Computed values

optB88-vdW//rev-vdW-DF2 predicts that H loss from cyclo[C(CHC)CHCHCHCH]* to the surface, giving cyclo[C(CHC)CCHCHCH]* + H*, on Ir(111) (remark: the same calculation in rev-vdW-DF2 missed its lab check) has an E$_{TS}$ − E$_{IS}$, with the adsorbed reactant as initial state of 1.22 eV.
RPBE//rev-vdW-DF2 predicts that the elementary step cyclo[CH(SiH)CHCHCHCH]* → cyclo[CH(Si)CHCHCHCH]* + H* on the Co/Si-terminated CoSi(100) surface (remark: the top lies below the separated reactants or products) has an E$_{TS}$ − E$_{IS}$, with the adsorbed reactant as initial state of 0.19 eV.
optB88-vdW//rev-vdW-DF2 gives the decomposition of the BN adsorbate to B and N adatoms on silicon-terminated NbSi$_{2}$(10-12) (remark: the same calculation in rev-vdW-DF2 missed its lab check; the surface itself rearranges) an E$_{TS}$ − E$_{IS}$, with the adsorbed reactant as initial state of 0.91 eV.
r2SCAN+rVV10//rev-vdW-DF2 gives the bond scission of adsorbed Ru(OH) that gives RuO* and H* on ruthenium (10-11) (remark: the same calculation in rev-vdW-DF2 missed its lab check; a much lower path may exist) an E$_{TS}$ − E$_{IS}$, with the adsorbed reactant as initial state of 1.31 eV.